Crystal & Symmetry & System & Method & Remark & Result \\
\hline
Pd$_3$PtTe$_8$ & P$\bar{3}$m1 & In$_{\mathrm{Pd}}$ center (site 2 of 2), 1 out of 9 & vdW-DF2 & - & DOS near E$_F$ (about ±0.4 eV) 0.454 states/eV per atom \\
Sc5PSe4 & I4/m & (100) surface, 4.3 Å film & HSE03 & doubtful: it includes the strain energy of another functional's geometry & γ$_{surf}$ 0.86 J m⁻² \\